formula  space group  system  functional  remark  m_e* [m_0]
Ga8Se5TeS2  -  sheet  PBEsol  -  0.19
Al2InO6Sc  Cm  -  r²SCAN  -  0.40
Sn4TeS3Se4  P3m1  sheet, 2 layers  PBE+D3(BJ)  -  0.32
AlN2Sc  Cm  -  PBE  -  1.18
Al3Ga2InP6  Cm  -  revPBE  doubtful  0.35
Al2LaO6Y  R32  -  PBEsol  -  1.24
β-GaSe  P63/mmc  isolated sheet, 2-layer stack  r2SCAN+D3(BJ)  doubtful  0.16
BiI2S2Sb  Pmn21  -  PBE+D3(BJ)  -  0.33
Bi4S5Se  Pm  -  r2SCAN+D4  -  0.22
MoS4W  Cm  -  PBE+D3(BJ)  doubtful  0.71
Li3NbTe4  P-43m  -  PBEsol  -  1.24
BiSSb3Se5  Pm  -  LDA  doubtful: the gap is so narrow that the bands may be inverted  0.35
In2SeTe  Pmn21  -  r2SCAN+D3(BJ)  -  0.11
Ge2SSe  P21/m  -  LDA  -  0.17
HfS2Se4Sn2  Cm  -  r2SCAN+rVV10  -  0.99
Mo2S3Te  Cm  -  GLLB-SC  -  0.63
Ag4BrCl4Cs2I  Pm  -  PBEsol  -  0.45
half-Heusler CoSbZr  -  -  r²SCAN  -  1.66
In6SSe3Te2  Cm  -  r2SCAN+D3(BJ)  -  0.14
Sc3YAl2N6  C2  -  PBEsol  -  0.40
WMoS2Te2  Cm  sheet, 1 layer  PBE+D3(BJ)  doubtful  1.02
BN  P-6m2  isolated sheet, 5-layer stack  LDA  -  0.52
Sr2CaMgF8  I4/mmm  -  PBEsol  -  0.55
MgP2S6Sn  C2  isolated sheet, 1L nanosheet  r2SCAN+rVV10  -  0.67